Calculated properties

| Formula | Symmetry | Method | Result |
|---|---|---|---|
| C13Sb2H2Br6(013) surface | P-1 | r2SCAN+rVV10 | γ_surf 0.15 J/m² |
| HfTe | P4/nmm | r²SCAN | E_f -0.78 eV atom⁻¹ |